{"formula": "vacuum-separated ZrO2 (101) slab containing 8 cation planes and constructed from the non-centrosymmetric orthorhombic structure (space group Pca2_1)", "case": "polar axis: c, biaxial strain: +3%, adsorbates: none", "xc": "HSE06 on r²SCAN+rVV10 geometries", "remark": "not checked against measurements; includes the effect of the field from its faces' net charge; it may have no barrier to the lower form; only metastable", "(E_slab − N·E_bulk)/(2A), with E_bulk at the same strain as the slab [J/m²]": 1.505, "total energy minus that of the strain-free bulk P21/c structure [meV per cation]": 588.3}
{"formula": "a free-standing (110) film of 6 cation layers cut from tetragonal (P42/nmc) HfO2", "case": "indexed on a 3.6 × 3.6 × 5.2 Å cell, with 1 × (O replaced by 2 Cl) on each face per 26 Å² cell", "xc": "PBEsol on r²SCAN+rVV10 geometries", "remark": "not checked against measurements; the film left that phase as it relaxed, and what it became depends on the search", "area-normalized excess energy ΔE/2A (average of both faces, relative to the crystal and free HCl and H2O at 0 K) [J/m²]": 0.660, "energy with respect to the bulk monoclinic (P21/c) phase and isolated HCl and H2O molecules at 0 K [meV per cation]": 313.5, "abs. face-to-face vacuum-level offset [eV]": 0.00}